First-principles data

Sc₂SrS₄ (space group Pnma, No. 62), temperature: 300 K by r2SCAN -> median speed (heat carriers along the worst direction) 2.4 km/s, median lifetime (heat carriers along the worst direction) 12 ps
Ac2NI2Cl (space group Ibam), at 600 K by r2SCAN+rVV10 -> median speed (heat carriers along the best direction) 1.6 km/s, median lifetime (heat carriers along the best direction) 2.6 ps
Bi₂DyO₄I (space group P4/mmm, No. 123), temperature: 600 K by r2SCAN -> median speed (heat carriers along the best direction) 1.7 km/s, median lifetime (heat carriers along the best direction) 3.9 ps
W₂O₁₁P₂ (space group Pnma, No. 62), temperature: 300 K by r2SCAN -> median speed (heat carriers along the best direction) 1.9 km/s, median lifetime (heat carriers along the best direction) 3.6 ps
Pr2O2(CN2) (space group P-3m1), at 300 K by r2SCAN -> median speed (heat carriers along the best direction) 2.2 km/s, median lifetime (heat carriers along the best direction) 9.8 ps
LaZnPO (space group P4/nmm), at 600 K by r2SCAN -> median speed (heat carriers along the worst direction) 2.0 km/s, median lifetime (heat carriers along the worst direction) 19 ps
Al₂BaSe₄ (space group Cccm, No. 66), temperature: 600 K by r2SCAN+rVV10 -> median speed (heat carriers along the worst direction) 1.4 km/s, median lifetime (heat carriers along the worst direction) 8.3 ps
GaYSr₂S₅ (space group Cmc2₁, No. 36), temperature: 300 K by r2SCAN -> median speed (heat carriers along the worst direction) 2.0 km/s, median lifetime (heat carriers along the worst direction) 17 ps
KCuO2 (space group Cmcm), at 600 K by r2SCAN -> median speed (heat carriers along the best direction) 3.9 km/s, median lifetime (heat carriers along the best direction) 0.62 ps
BiCa₂Sr₂SbO (space group I4mm, No. 107), temperature: 300 K by r2SCAN+rVV10 -> median speed (heat carriers along the best direction) 2.0 km/s, median lifetime (heat carriers along the best direction) 14 ps
TiMgKCl₆ (space group C2/c, No. 15), temperature: 300 K by r2SCAN+U+rVV10 -> median speed (heat carriers along the best direction) 1.7 km/s, median lifetime (heat carriers along the best direction) 2.9 ps
AlCa₃P₃ (space group Pnma, No. 62), temperature: 600 K by r2SCAN -> median speed (heat carriers along the worst direction) 1.9 km/s, median lifetime (heat carriers along the worst direction) 3.3 ps